SiOCH, modeled as methylated amorphous SiO₂ with 2.8 Si-CH₃ and 1.4 OH per nm², reaction Ru(cymene)(chd) → Ru(cymene)* + chd (Ru(cymene)(chd) = (1,3-cyclohexadiene)(p-cymene)ruthenium), lateral cell area 1.45 nm², under 10 Pa of gas | transition-state theory on HSE06-D3(BJ)//r2SCAN+rVV10 (remark: r2SCAN+rVV10 missed its lab check on sticking probabilities; a higher saddle may lie on the way; a lower path may exist; an upper limit; one patch of a glass that a learned potential made; the slab may have a lower form; with estimated vibrations) | lg(k/s⁻¹) for the reaction starting from the adsorbed state, 250 °C -24.1